First-principles data

Calculations on BaSrAg$_5$Al$_5$ in Amm2 with r²SCAN yield a formation enthalpy of -0.29 eV atom⁻¹.
With r2SCAN+rVV10, we obtain for Na3LiTe2 in P-4m2 a formation enthalpy of -1.09 eV atom⁻¹.
With r2SCAN+rVV10, we obtain for C$_{19}$H$_{12}$BrN in P$\bar{1}$ a formation enthalpy of 0.03 eV atom⁻¹.
Calculations on Sr$_2$Cr(CO$_3$)F$_5$ in P2$_1$/c with r2SCAN+U yield a formation enthalpy of -3.19 eV atom⁻¹.
With r²SCAN, we obtain for HgZn(SeCN)$_4$ in I$\bar{4}$ a formation enthalpy of 0.18 eV atom⁻¹.
Calculations on YAm$_2$O$_6$ in Immm with r²SCAN yield a formation enthalpy of -3.16 eV atom⁻¹.
With r²SCAN, we obtain for UPr2S5 in No. 62 a formation enthalpy of -2.21 eV atom⁻¹.
Calculations on Y$_4$ZrAl$_5$ in P4/mmm with r²SCAN yield a formation enthalpy of -0.42 eV atom⁻¹.
Calculations on Ta$_5$Ga$_{13}$ in Cmmm with r²SCAN yield a formation enthalpy of -0.23 eV atom⁻¹.
Calculations on LaYMgIn in F$\bar{4}$3m with r²SCAN yield a formation enthalpy of -0.41 eV atom⁻¹.
With r²SCAN, we obtain for Pr3BiO7 in Cmcm a formation enthalpy of -2.83 eV atom⁻¹.
With r²SCAN, we obtain for BaAmF$_5$ in C2/c a formation enthalpy of -4.10 eV atom⁻¹.
With r²SCAN, we obtain for La2NiZnGe4 in Amm2 a formation enthalpy of -0.72 eV atom⁻¹.
With r2SCAN+rVV10, we obtain for Ra5GeBr5 in C2/m a formation enthalpy of -1.78 eV atom⁻¹.
Calculations on FrCeAuS$_3$ in Cmcm with r2SCAN+rVV10 yield a formation enthalpy of -1.48 eV atom⁻¹.
Calculations on RbLiMn$_2$Br$_6$ in C2/c with r2SCAN+U+rVV10 yield a formation enthalpy of -1.42 eV atom⁻¹.
With r2SCAN+rVV10, we obtain for C$_{12}$H$_{11}$ClN$_2$O$_3$ in P2$_1$ a formation enthalpy of -0.20 eV atom⁻¹.
Calculations on CaAgCl$_4$ in I4$_1$md with r2SCAN+rVV10 yield a formation enthalpy of -1.65 eV atom⁻¹.
With r2SCAN+rVV10, we obtain for Tl2AgHg2Br8 in C2/m a formation enthalpy of -0.63 eV atom⁻¹.
With r2SCAN+rVV10, we obtain for CeAg2RbCl8 in No. 2 a formation enthalpy of -1.56 eV atom⁻¹.
With r2SCAN+rVV10, we obtain for BaBiSb in Cmcm a formation enthalpy of -0.84 eV atom⁻¹.
Calculations on MgTi$_2$Ni$_2$ in P4/mbm with r²SCAN yield a formation enthalpy of -0.30 eV atom⁻¹.
Calculations on BaNi2As4 in Immm with r²SCAN yield a formation enthalpy of -0.55 eV atom⁻¹.
Calculations on C$_{10}$H$_6$Br$_2$ in Pnma with r2SCAN+rVV10 yield a formation enthalpy of 0.12 eV atom⁻¹.
Calculations on Sr$_2$NpMoO$_6$ in P2$_1$/c with r2SCAN+U yield a formation enthalpy of -3.08 eV atom⁻¹.
Calculations on Rb$_6$AmO$_6$ in R$\bar{3}$ with r²SCAN yield a formation enthalpy of -1.73 eV atom⁻¹.
Calculations on Sc$_5$Zn$_2$Bi in I4/mcm with r²SCAN yield a formation enthalpy of -0.45 eV atom⁻¹.
With r²SCAN, we obtain for DyMn$_6$Sn$_6$ in P6/mmm a formation enthalpy of -0.19 eV atom⁻¹.
With r2SCAN+U, we obtain for Ba$_2$Tb$_2$Mn$_4$O$_{11}$ in Ibam a formation enthalpy of -2.82 eV atom⁻¹.
With r²SCAN, we obtain for NiRh$_2$Pt in I4/mmm a formation enthalpy of -0.02 eV atom⁻¹.
Calculations on Nb$_4$InB$_2$P in P$\bar{6}$m2 with r²SCAN yield a formation enthalpy of -0.71 eV atom⁻¹.
With r²SCAN, we obtain for L12 Zr$_3$Al a formation enthalpy of -0.31 eV atom⁻¹.